Calculated properties

interstitial H in a stack of amorphous Al<sub>2</sub>O<sub>3</sub> between TiN(001) electrodes with 5.2 extra O per nm², 3.2 Å inside the electrode from interface 1, 8.6×10¹³ per cm²
functional: r2SCAN meta-GGA
remark: one site in one model
length of the H atom's shortest bond, to Ti: 1.770 Å
Bader charge of the H atom: -0.39 e